At the HSE06 level, the S vacancy in zinc-blende ZnS (No. 216) (remark: shallow levels aren't counted) shows a maximum stable charge of 2 e and a most negative stable charge state of -2 e.